{"compound": "amorphous In-Ga-Zn oxide (In:Ga:Zn = 2:1:1)", "system": "Zn atom (bonded to 4 O; 3.88 Å from the defect) at an O vacancy (charge +2; the missing O was bonded to 1 In, 2 Ga and 1 Zn; nearest metals Ga at 2.1 Å, Ga at 2.2 Å, In at 2.7 Å, Ga at 3.0 Å and Zn at 3.1 Å)", "method": "LAK on r²SCAN geometries", "remark": "such values missed their lab check; a learned potential made the glass; includes a lasting rearrangement of the glass", "⁶⁷Zn C_Q [MHz]": 20.1}
{"compound": "underdense amorphous InGaZnO4 of density 5.24 g/cm³", "system": "Zn atom (neighbours O at 1.89, 1.93, 2.16 and 2.24 Å; nearest metal Ga at 2.70 Å; 2.95 Å from the defect) at an O vacancy (charge +2; the missing O was bonded to 1 In, 1 Ga and 1 Zn; nearest metals In at 2.5 Å, Zn at 2.7 Å, Ga at 2.8 Å, Zn at 3.0 Å and In at 3.1 Å)", "method": "LAK on r²SCAN geometries", "remark": "such values missed their lab check; a learned potential made the glass", "⁶⁷Zn C_Q [MHz]": -34.7, "EFG asymmetry parameter η": 0.79}
{"compound": "a-InGaZnO (In:Ga:Zn = 1:3:6)", "system": "Zn atom (bonded to 4 O; 3.28 Å from the defect) at an O vacancy holding one H (charge +1; as H on metal; the missing O was bonded to 1 Ga and 3 Zn; nearest metals Zn at 1.8 Å, Zn at 1.9 Å, Zn at 2.3 Å, Ga at 2.8 Å and Zn at 3.3 Å)", "method": "HSE06 on r²SCAN geometries", "remark": "such values missed their lab check; a learned potential made the glass", "⁶⁷Zn C_Q [MHz]": -16.4}
{"compound": "a-InGaZnO (In:Ga:Zn = 1:1:4)", "system": "Zn atom (bonded to 5 O; 3.77 Å from the defect) at an O vacancy holding one H (charge -1; as H on metal; the missing O was bonded to 1 Ga and 2 Zn; nearest metals Zn at 1.6 Å, Zn at 1.7 Å, Zn at 2.1 Å, Zn at 2.2 Å and Zn at 3.3 Å)", "method": "LAK on r²SCAN geometries", "remark": "such values missed their lab check; a learned potential made the glass; it may ionize in a larger cell; metals trap two of the electrons, and in HSE06 such forms are almost never as stable as charge +1; includes a lasting rearrangement of the glass", "⁶⁷Zn C_Q [MHz]": 19.6}
{"compound": "a-InGaZnO (In:Ga:Zn = 2:3:1)", "system": "Zn atom (bonded to 3 O and 1 H; to 4 O without the defect; 1.74 Å from the defect) at interstitial H (charge -1; as H on metal; nearest metals Ga at 1.6 Å, Zn at 1.7 Å, Ga at 2.5 Å, Ga at 3.0 Å and In at 3.0 Å)", "method": "LAK on r²SCAN geometries", "remark": "such values missed their lab check; a learned potential made the glass; usually not the lowest form at this charge; includes a lasting rearrangement of the glass", "⁶⁷Zn C_Q [MHz]": 23.3}
{"compound": "amorphous gallium zinc oxide with an atomic Ga:Zn ratio of 1:2", "system": "Zn atom (neighbours O at 1.94, 1.99 and 2.01 Å; H at 1.69 Å; nearest metal Zn at 2.59 Å; 1.69 Å from the defect) at interstitial H (charge -1; as H on metal; nearest metals Zn at 1.7 Å, Zn at 1.7 Å, Zn at 2.6 Å, Ga at 2.6 Å and Zn at 3.4 Å)", "method": "LAK on r²SCAN geometries", "remark": "such values missed their lab check; a learned potential made the glass; usually not the lowest form at this charge; the sign means little, as η is near 1", "⁶⁷Zn C_Q [MHz]": 17.1, "EFG asymmetry parameter η": 0.92}
{"compound": "amorphous indium zinc oxide with an atomic In:Zn ratio of 1:5", "system": "Zn atom (bonded to 4 O; 3.49 Å from the defect) at an O vacancy holding two H (charge +2; as one H on metal and a hydroxyl; the missing O was bonded to 1 In and 3 Zn; nearest metals Zn at 1.9 Å, Zn at 2.2 Å, In at 2.3 Å, Zn at 2.8 Å and Zn at 3.1 Å)", "method": "LAK on r²SCAN geometries", "remark": "such values missed their lab check; a learned potential made the glass", "⁶⁷Zn C_Q [MHz]": 13.9}
{"compound": "a-InGaZnO (In:Ga:Zn = 4:1:1)", "system": "Zn atom (with a share of the trapped electrons; neighbours O at 1.93, 1.94 and 2.15 Å; nearest metal In at 2.64 Å; 1.76 Å from the defect) at an O vacancy holding one H (charge -1; as H on metal; the missing O was bonded to 2 In, 1 Ga and 1 Zn; nearest metals Zn at 1.8 Å, In at 1.8 Å, Zn at 2.5 Å, In at 2.7 Å and In at 3.5 Å)", "method": "r²SCAN", "remark": "such values missed their lab check; a learned potential made the glass; it may ionize in a larger cell; metals trap two of the electrons, and in HSE06 such forms are almost never as stable as charge +1", "⁶⁷Zn C_Q [MHz]": 23.3, "EFG asymmetry parameter η": 0.42}
{"compound": "amorphous In-Ga-Zn oxide (In:Ga:Zn = 1:2:1)", "system": "Zn atom (bonded to 5 O; 3.47 Å from the defect) at an O vacancy (charge +2; the missing O was bonded to 2 Ga and 1 Zn; nearest metals Zn at 2.2 Å, Ga at 2.3 Å, Ga at 2.6 Å, Zn at 3.3 Å and Zn at 3.5 Å)", "method": "r²SCAN", "remark": "such values missed their lab check; a learned potential made the glass", "⁶⁷Zn C_Q [MHz]": 15.7, "EFG asymmetry parameter η": 0.26}
{"compound": "a-InGaZnO (In:Ga:Zn = 2:2:1)", "system": "Zn atom (bonded to 4 O at 1.86 to 2.15 Å), quenched structure 8, no defects", "method": "r²SCAN with semicore states", "remark": "such values missed their lab check; a learned potential made the glass", "⁶⁷Zn C_Q [MHz]": 31.9}
{"compound": "a-InGaZnO (In:Ga:Zn = 5:1:6)", "system": "Zn atom (bonded to 4 O; 2.52 Å from the defect) at interstitial H (charge +1; as a hydroxyl; nearest metals Zn at 2.2 Å, Zn at 2.5 Å, In at 2.6 Å, In at 2.7 Å and Ga at 2.9 Å)", "method": "r²SCAN", "remark": "such values missed their lab check; a learned potential made the glass", "⁶⁷Zn C_Q [MHz]": 29.2, "EFG asymmetry parameter η": 0.53}
{"compound": "amorphous indium zinc oxide with an atomic In:Zn ratio of 1:3", "system": "Zn atom (bonded to 3 O; to 4 O without the defect; 1.68 Å from the defect) at an O vacancy (charge 0; the missing O was bonded to 1 In and 3 Zn; nearest metals Zn at 1.7 Å, In at 1.9 Å, Zn at 1.9 Å, Zn at 2.2 Å and Zn at 3.0 Å)", "method": "r²SCAN", "remark": "such values missed their lab check; a learned potential made the glass; it may ionize in a larger cell", "⁶⁷Zn C_Q [MHz]": 16.8, "EFG asymmetry parameter η": 0.74}
{"compound": "a-InGaZnO (In:Ga:Zn = 3:2:1)", "system": "Zn atom (bonded to 4 O; 3.68 Å from the defect) at interstitial H (charge +1; as a hydroxyl; nearest metals Ga at 2.4 Å, Zn at 2.5 Å, Ga at 3.1 Å, In at 3.2 Å and Zn at 3.7 Å)", "method": "HSE06 on r²SCAN geometries", "remark": "such values missed their lab check; a learned potential made the glass", "⁶⁷Zn C_Q [MHz]": 20.9}
{"compound": "a-InGaZnO (In:Ga:Zn = 1:1:2)", "system": "Zn atom (bonded to 4 O; 3.19 Å from the defect) at an O vacancy holding two H (charge 0; as two H on metals; the missing O was bonded to 2 In and 2 Zn; nearest metals Zn at 1.8 Å, In at 2.2 Å, In at 2.4 Å, Zn at 3.0 Å and Ga at 3.4 Å)", "method": "r²SCAN", "remark": "such values missed their lab check; a learned potential made the glass", "⁶⁷Zn C_Q [MHz]": -16.0, "EFG asymmetry parameter η": 0.76}
{"compound": "a-InGaZnO (In:Ga:Zn = 1:3:2)", "system": "Zn atom (bonded to 4 O at 1.89 to 2.02 Å), quenched structure 4, no defects", "method": "r²SCAN with semicore states", "remark": "such values missed their lab check; a learned potential made the glass", "⁶⁷Zn C_Q [MHz]": -23.6}
{"compound": "amorphous indium zinc oxide with an atomic In:Zn ratio of 1:1", "system": "Zn atom (bonded to 5 O; 2.37 Å from the defect) at interstitial H (charge -1; as a hydroxyl; nearest metals Zn at 2.4 Å, Zn at 2.4 Å, Zn at 2.5 Å, In at 2.7 Å and In at 3.0 Å)", "method": "HSE06 on r²SCAN geometries", "remark": "such values missed their lab check; a learned potential made the glass; it may ionize in a larger cell; metals trap two of the electrons, and in HSE06 such forms are almost never as stable as charge +1", "⁶⁷Zn C_Q [MHz]": 22.8}